Simulation summary

* monoclinic hafnia, vacancy–Zr complex (VO–ZrHf), charge -1, spin 1/2, on the O site with 4 Hf at a mean 2.20 Å, about C1 symmetry, nucleus: Hf with 6 O at 2.05 to 2.25 Å, 3.36 Å from the atom with the most spin: DD-PBE0 on HSE06 geometries (remark: hardly checked against measurements for such a metal; the orbital term is left out, and may be large; the isotropic part lacks core polarization) isotropic ¹⁷⁷Hf hyperfine coupling a 38.2 MHz, axial ¹⁷⁷Hf hyperfine coupling b (A∥ = a + 2b) 4.13 MHz